When Cu4Ga3FeS8 in No. 5 is calculated with r2SCAN, the net spin moment is 0.31 μB/atom.
When AgHg2InSe3S in No. 8 is calculated with r2SCAN, the excess enthalpy over a mechanical mixture of I-42m AgHg2InS4 and I-42m AgHg2InSe4 is 1.636 meV per atom.
When Ga2Al4AsSb5 in No. 5 is calculated with r2SCAN, the calculated widest gap in the density of states around E_F is 1.049 eV and the calculated energy separation between the highest filled and lowest empty states is 1.049 eV.
We ran HSE06 on the (010) face of Sr2N2Cl in No. 15 (8.1 Å slab) (remark: doubtful: it includes the strain energy of another functional's geometry) and found that its surface energy per unit area is 0.53 J/m^2.
When the Pb_Bi defect in Au4InBiSb2 in No. 139 (on 1 of 4 sublattice sites) is calculated with PBEsol, the average DOS within approximately ±0.4 eV of the Fermi level is 0.443 states/eV per atom.
When Hf6CN5 in No. 65 is calculated with PET-MAD-S 1.6 (machine-learned potential) (remark: without LO-TO splitting), the highest-frequency Γ mode without LO–TO splitting is 604 cm^-1.
We ran evGW0@r²SCAN on Ge4SSe2Te in No. 6 and found that its calculated E_gap is 1.22 eV.
We ran r²SCAN+D3(BJ) on the Si_Sb defect (next to 4 Se and 2 Te) in Bi4Sb2Se4Te5 in No. 1 (on 1 of 4 sublattice sites) and found that its lattice parameter along the a axis is 4.222 Å, its length of lattice vector b is 10.50 Å, its unit-cell parameter c is 11.14 Å, its avg. dopant–NN distance (6 neighbors) is 2.827 Å and its relative change in volume per atom is -1.751 %.
When an isolated sheet of PtNiS4 in No. 10 (2-layer-thick film) is calculated with r²SCAN+D3(BJ), the valence band maximum below the vacuum level is 5.84 eV.
We ran r²SCAN+SOC on the neutral V_Nb defect in La2Nb2O5S2 in No. 139 (relative to the pure elements, supercell of 33 atoms) (remark: doubtful: it includes the strain energy of another functional's geometry) and found that its E_form is 0.77 eV.
When the (001) face of CsAlSe2 in No. 15 (11.1 Å slab) is calculated with r2SCAN, the valence band maximum below the vacuum level is 5.36 eV.
When the (100) surface of Mn2CoNi in I-4m2 (5.2 Å film) is calculated with HSE06 (remark: doubtful), the workfunction is 3.97 eV.
When the (100) face of NiAl2 in No. 71 (7.8 Å slab) is calculated with HSE06 (remark: doubtful: it includes the strain energy of another functional's geometry), the surface energy per unit area is 1.53 J/m^2.
When A15 Ta is calculated with WC (remark: doubtful: the average over energy may be far from the value at the Fermi level itself, and can even change the other way), the average DOS within approximately ±0.4 eV of the Fermi level is 1.099 states/eV per atom.
We ran MGGAC on the (110) face of LaScAl2 in No. 123 (5.0 Å slab) and found that its workfunction is 2.90 eV.
When Ta2WN3 in No. 187 is calculated with PBEsol, the bulk elastic modulus is 376 GPa.
When the neutral V_Ge defect (site 2 of 2) in LaGe2NbO8 in No. 82 (60-atom simulation cell) is calculated with r2SCAN, the avg. 1NN radial relaxation around the defect (+ outward, − inward) is 0.123 Å and the maximum host-atom displacement is 0.856 Å.
When the Zr_Ba defect (6-fold site) in Ba3V2O8 in No. 166 (Zr doping level: 16.7%) is calculated with PBEsol (remark: doubtful: two programs disagree under PBEsol), the maximum local spin moment is 1.319 μ_B.
When K2SrZn2Se2S2 in No. 8 is calculated with PBEsol+D3(BJ) (remark: doubtful: it includes the strain energy of another functional's geometry), the formation enthalpy is -1.31 eV atom⁻¹.
When the (100) face of In3Al2Sb5 in No. 119 (9.0 Å slab) is calculated with HSE12s, the valence band maximum below the vacuum level is 5.02 eV.
We ran mTASK on the neutral Se_S defect in a sheet of Hf3SSe2Te3 (36-atom simulation cell) and found that its calculated widest gap in the density of states around E_F is 0.266 eV and its calculated energy separation between the highest filled and lowest empty states is 0.266 eV.
We ran TPSS on the P_In defect in InVO4-V (on 1 of 4 sublattice sites) and found that its total spin moment per cell is 2 μ_B and its maximum local spin moment is 1.646 μ_B.
When the Ta_Ti defect in gamma-TiCu in No. 129 (on 1 of 16 sublattice sites) is calculated with PBEsol, the energy of substitution is 0.33 eV.
We ran r2SCAN on SrMg2Ti2O7 in No. 44 and found that its lattice parameter along the a axis is 3.958 Å, its length of lattice vector b is 16.51 Å and its unit-cell parameter c is 4.073 Å.
We ran PBEsol on NbAuAl in No. 187 and found that its formation enthalpy is -0.28 eV atom⁻¹.
When the neutral Hf_i defect in HfZrSSe3 in No. 10 (24-atom simulation cell) is calculated with r²SCAN+D3(BJ), the maximum host-atom displacement is 0.110 Å.
When the (100) face of YCuAs2 in No. 139 (9.6 Å slab) is calculated with SevenNet-l3i5 (machine-learned potential), the surface energy per unit area is 0.89 J/m^2.
We ran MACE-MPA-0 (machine-learned potential) on MnCoPt6Pd2Ni2 in No. 6 and found that its formation enthalpy is -0.13 eV atom⁻¹.
We ran PBEsol on a neutral Al vacancy (site 2 of 3) in WAl3 in Pmm2 (32-atom cell) and found that its average DOS within approximately ±0.4 eV of the Fermi level is 0.364 states/eV per atom.
When the (11-20) face of CdHgTe2 in No. 156 (6.9 Å slab) is calculated with PBEsol, the calculated E_gap is 1.43 eV.
When the (001) face of V11Fe in No. 71 (6.2 Å slab) is calculated with r2SCAN, the average DOS within approximately ±0.2 eV of the Fermi level is 1.448 states/eV per atom.
When the (010) face of PbCdSn2Te4 in No. 12 (4.4 Å slab) is calculated with r²SCAN+rVV10, the surface energy per unit area is 0.27 J/m^2.